Simulation summary

| Crystal | System | Functional | Remark | Result |
|---|---|---|---|---|
| amorphous SiO2 with 4.1 OH per nm² | reaction O-H* + HfCp(NMe2)3 → O-Hf(C5H5)(NMe2)2* + HNMe2 (HfCp(NMe2)3 = (cyclopentadienyl)tris(dimethylamido)hafnium) at a full inhibitor layer of benzotriazole (bound by benzotriazole + OH* → C6H4N3* + H2O; 2.1 per nm²), less one molecule per cell,, 1.45 nm² cell | ωB97M-V//r2SCAN+rVV10 | not checked against measurements; one patch of a glass that a learned potential made; the reference layer relaxed to a lower form; the slab has a lower form | reaction energy (from the separated reactants to the adsorbed products) -1.90 eV; reaction energy (from the separated reactants to the separated products) -1.56 eV |
| the reaction Mo(acac)2* + H* → Mo(acac)* + Hacac* on Mo(110) | Hacac: acetylacetone (enol), acac: acetylacetonate | r2SCAN+rVV10//rev-vdW-DF2 | this method puts whole depositions too far uphill | reaction energy (each species adsorbed separately) 1.68 eV |